Compound; Space group; Case; Functional; Remark; Result
(1 1 0)-oriented HfZrC2 surface; P4/mmm; 9.4 Å thin film; DFT (PBEsol); -; density of states within about 0.2 eV of the Fermi level 0.171 states/eV per atom
(0 1 0)-oriented WGeSi surface; Fmm2; 20.9 Å thin film; DFT (PBE); -; density of states within about 0.2 eV of the Fermi level 0.453 states/eV per atom
Ag2CuAl; Cm; (010) surface, 7.4 Å film; DFT (PBEsol); -; density of states within about 0.2 eV of the Fermi level 0.353 states/eV per atom
(1 0 1)-oriented ZnIn2 surface; I4/mcm; 10.5 Å thin film; DFT (PBE); -; density of states within about 0.2 eV of the Fermi level 0.446 states/eV per atom
TaWO4; Cmmm; -; DFT (r2SCAN); -; density of states within about 0.2 eV of the Fermi level 0.428 states/eV per atom
Y2AlSi2; Immm; (100) surface, 8.1 Å film; DFT (r2SCAN); doubtful; density of states within about 0.2 eV of the Fermi level 0.557 states/eV per atom
(1 0 0)-oriented indium surface; I4/mmm; 10.1 Å thin film; DFT-LDA; doubtful; density of states within about 0.2 eV of the Fermi level 0.561 states/eV per atom
(11-20)-oriented WMoN2 surface; P3m1; 8.8 Å thin film; DFT (PBE); -; density of states within about 0.2 eV of the Fermi level 0.571 states/eV per atom
NbWS2Te2; Cm; nanosheet, 2-layer stack; r2SCAN+D3(BJ); -; density of states within about 0.2 eV of the Fermi level 0.576 states/eV per atom
(11-20)-oriented CuZnS2 surface; P3m1; 3.7 Å thin film; DFT (PBE); -; density of states within about 0.2 eV of the Fermi level 0.758 states/eV per atom
alpha-stannous oxide; P4/nmm; -; DFT-LDA; -; density of states within about 0.2 eV of the Fermi level 0.040 states/eV per atom
LaCuSbO; P4/nmm; -; DFT (PBE); -; density of states within about 0.2 eV of the Fermi level 0.323 states/eV per atom
(1 0 0)-oriented γ-CuTi-type ZrAg surface; -; 8.6 Å thin film; DFT-LDA; -; density of states within about 0.2 eV of the Fermi level 0.931 states/eV per atom
tetrataenite (NiFe); -; (1 1 0) surface, 7.1 Å thin film; DFT (PBE); doubtful: the k-mesh, or the interpolation on it, may be too coarse; "density of states within about 0.2 eV of the Fermi level 1.085 states/eV per atom; spin polarisation near the Fermi level -71.37 %"
Pd2SeTe; P-6m2; (11-20) surface, 6.1 Å film; DFT (PBE); -; density of states within about 0.2 eV of the Fermi level 0.500 states/eV per atom
CsZr2As2; I4/mmm; -; DFT (PBE); -; density of states within about 0.2 eV of the Fermi level 0.556 states/eV per atom
PdSn4; -; (110)-oriented slab, around 8 angstroms thick, outermost tin swapped out for lead; DFT (r2SCAN); -; density of states within about 0.2 eV of the Fermi level 0.424 states/eV per atom
(1 1 0)-oriented TiRuNiAl surface; P4mm; 4.3 Å thin film; DFT-LDA; -; density of states within about 0.2 eV of the Fermi level 0.748 states/eV per atom
TiSnTaS6; R3; nanosheet, number of layers: 1; rev-vdW-DF2; -; density of states within about 0.2 eV of the Fermi level 0.203 states/eV per atom
(1 0 0)-oriented orthorhombic PdSn surface; -; 12.3 Å thin film; DFT (PBEsol); doubtful; density of states within about 0.2 eV of the Fermi level 0.381 states/eV per atom
Cu; Fm-3m; (110) surface, 3.8 Å film; PBE+D3(BJ); -; density of states within about 0.2 eV of the Fermi level 0.362 states/eV per atom
(1 1 0)-oriented β-nickel monoaluminide surface; -; 12.3 Å thin film; optB88-vdW; -; density of states within about 0.2 eV of the Fermi level 0.480 states/eV per atom
MgIn3; I4/mmm; -; DFT (r2SCAN); -; "density of states within about 0.2 eV of the Fermi level 0.386 states/eV per atom; mean Fermi velocity 13.06 10⁵ m/s"
NiAs-type titanium(II) sulfide; -; -; DFT (PBE); -; density of states within about 0.2 eV of the Fermi level 0.625 states/eV per atom
(1 0 0)-oriented Pd2Au3Ag surface; C2/m; 6.9 Å thin film; DFT (PBEsol); doubtful; density of states within about 0.2 eV of the Fermi level 0.474 states/eV per atom
(1 1 0)-oriented CoNi2Si6 surface; Immm; 6.2 Å thin film; DFT-LDA; -; density of states within about 0.2 eV of the Fermi level 0.168 states/eV per atom
(0 0 1)-oriented titanium mononitride surface; -; 6.3 Å thin film; DFT-LDA; -; density of states within about 0.2 eV of the Fermi level 0.378 states/eV per atom
Hf2TiSe6; R-3; -; DFT (PBE); doubtful; density of states within about 0.2 eV of the Fermi level 0.125 states/eV per atom
Li4MgHg2Ge; R3m; -; r2SCAN+SOC; -; density of states within about 0.2 eV of the Fermi level 0.228 states/eV per atom
TaTe2; P63/mmc; sheet, 5 layers; DFT (PBE); -; density of states within about 0.2 eV of the Fermi level 0.796 states/eV per atom
(1 0 0)-oriented C49 titanium disilicide surface; -; 8.9 Å thin film; DFT (PBE); -; density of states within about 0.2 eV of the Fermi level 0.584 states/eV per atom
WCoCuAl; P4mm; (110) surface, 5.9 Å film; DFT (PBEsol); -; "density of states within about 0.2 eV of the Fermi level 1.035 states/eV per atom; spin polarisation near the Fermi level -22.79 %; largest spin moment on one atom 0.856 μB"